First-principles data

Compound & System & Method & Remark & Result \\
\hline
amorphous InGaZnO$_{4}$ & O atom (of a hydroxyl; neighbours Ga at 1.90 Å (which has 4 O), In at 2.25 Å (6 O); H at 0.988 Å; 0.99 Å from the defect) at interstitial H (charge -1; as a hydroxyl; nearest metals Ga at 2.4 Å, In at 2.6 Å, Ga at 2.7 Å, Zn at 2.8 Å and In at 3.3 Å) & LAK ΔSCF on r2SCAN geometries & a learned potential made the glass; it may ionize in a larger cell; metals trap two of the electrons, and in HSE06 such forms are almost never as stable as charge +1; without the cell's charged background, about 0.2 eV higher per unit of positive charge & O 1s core-level binding energy shift relative to the O average in the defect-free film 1.52 eV \\
Ru(0001) with 1 ML of H in fcc sites & O atom (bonded to C) of intact adsorbed CO, adsorbate coverage of 0.99 per nm² & r2SCAN ΔSCF on r2SCAN+rVV10 geometries & not checked against measurements & O 1s CLS vs. C-bonded O in gas-phase CO (WF of the adsorbate-free surface added) -5.25 eV; initial-state contribution to the oxygen 1s chemical shift from oxygen bonded to carbon in CO vapour, corrected by adding the adsorbate-free substrate's work function -0.59 eV; screening term in ΔE$_{B}$(O 1s) relative to C-bound O in CO(g), with the adsorbate-free work function φ added to the Fermi-referenced E$_{B}$ -4.66 eV \\
amorphous Ga-Zn oxide (Ga:Zn = 5:1) & O atom (neighbours Ga at 1.84 Å (which has 3 O), Ga at 1.86 Å (4 O), Zn at 1.87 Å (4 O); 2.96 Å from the defect) at an O vacancy (charge 0; the missing O was bonded to 3 Ga; nearest metals Ga at 1.5 Å, Ga at 1.6 Å, Ga at 2.2 Å, Ga at 3.4 Å and Ga at 3.7 Å) & r2SCAN ΔSCF & not checked against measurements; a learned potential made the glass & O 1s core-level binding energy shift relative to the O average in the defect-free film -0.04 eV \\
monoclinic ZrO$_{2}$(001)/amorphous SiO$_{2}$ stack & mean line of the regular O atoms inside the amorphous SiO2 in a stack & HSE06 ΔSCF & one small model of the interface; includes this model's interface dipole & O 1s core-level shift relative to the mean binding energy inside the monoclinic ZrO$_{2}$ 2.00 eV \\